crystal  space group  case  method  remark  computed E_g [eV]
TaNbBi₂  Pmm2  (010) plane strained biaxially by -2%  HSE06  -  0.00
Ti₃VIn₂  P4/mmm  under 10 GPa  HSE06  -  0.00
LuHfN  P6̄m2  -  HSE06  -  0.00
WZr3C4  Amm2  -  HSE06  -  0.00
VCrSe4  P2/m  -  rVV10  doubtful  0.00
PbSWO₆  P3  -  DD-r²SCANH  -  5.12
Sn₂STe₃  Cm  -  r²SCAN+D3(BJ)  -  0.26
GaBP2  Cm  -  PBEsol  -  0.82
Cs₂Zn₂AsP  C2/m  -  DD-r²SCANH+SOC  -  1.31
Pb3Zn2Se2Te3  R3m  -  LDA+U  -  0.23
Ba2Sr2AsSbI2  P2/m  -  HSE06  -  1.60
WMoSi  Pmmn  -  r2SCAN  -  0.00